Computed values

With HSE06 ΔSCF on r2SCAN+rVV10 geometries, we obtain for a C atom (in C3H5O2; bonded to 2 H and 2 C) of reacted EtCOOH (split into C3H5O2 (on Si) and H (on O)) on dried amorphous SiO2, with strained, exposed Si and 1.4 free OH per nm² (coverage 0.69 per nm²) (remark: not checked against measurements; one small patch, and a learned potential made the glass; the surface is metastable, as it has a lower form; other products may be lower) a core-level C 1s binding-energy shift (relative to C bonded to 2 H and 2 C in gaseous EtCOOH) of 0.04 eV.
With r2SCAN ΔSCF on r2SCAN+rVV10 geometries, we obtain for a C atom (in C3H7Cl2Si; bonded to 2 H, C and Si) of reacted Si(nPr)Cl3 (split into C3H7Cl2Si (on Ru) and Cl (on Ru)) on clean (0001) surface of ruthenium (areal coverage of 0.99 per square nanometer) (remark: not checked against measurements; other products may be lower) a core-level C 1s binding-energy shift (relative to C bonded to 2 H, C and Si in gaseous Si(nPr)Cl3, after adding the adsorbate-free surface's work function) of -1.60 eV, an initial-state part of the C 1s shift (relative to C bonded to 2 H, C and Si in gaseous Si(nPr)Cl3, after adding the adsorbate-free surface's work function) of 0.32 eV and a final-state (screening) part of the C 1s shift (relative to C bonded to 2 H, C and Si in gaseous Si(nPr)Cl3, after adding the adsorbate-free surface's work function) of -1.92 eV.
Calculations on a C atom (bonded to H, C and N; 2.6 Å above the adsorbate-free surface's top heavy atom) of intact adsorbed imidazole on hydroxylated (-111) face of monoclinic-phase HfO2 bearing 2.3 terminal and 2.3 bridging OH groups per square nanometer (areal coverage of 0.76 per square nanometer) with HSE06 ΔSCF on r2SCAN+rVV10 geometries (remark: not checked against measurements) yield a core-level C 1s binding-energy shift (relative to C bonded to H, C and N in gaseous imidazole, 1.37 and 1.37 Å from its heavy neighbours) of 0.41 eV.